According to LAK on r2SCAN geometries, an In atom (neighbours O at 2.03, 2.04, 2.06 and 2.09 Å; nearest metal Ga at 3.37 Å; 2.83 Å from the defect) at an O vacancy (charge +1; the missing O was bonded to 3 In and 1 Zn; nearest metals In at 1.9 Å, Zn at 2.2 Å, In at 2.5 Å, In at 2.8 Å and In at 2.9 Å) in amorphous InGaZnO4 with a low mass density of 5.53 g cm⁻³ (remark: a learned potential made the glass; this form is never the stable one in HSE06) has a s-projected atomic spin population (PAW sphere) of 0.006 electrons, a p spin population ρp inside the atom's PAW sphere of 0.002 electrons and an atomic d spin population ρd within the PAW radius of 0.001 electrons.